First-principles data

* Cl-decorated O vacancy near the interface of amorphous SiO2 on amorphous InGaZnO4, 1.2 angstroms inside the InGaZnO4 (amorphous) from interface 2: DFT-HSE06 (remark: one site in one model; shallow levels aren't counted) q for E_VBM ≤ EF ≤ E_CBM in a-InGaZnO4 1 e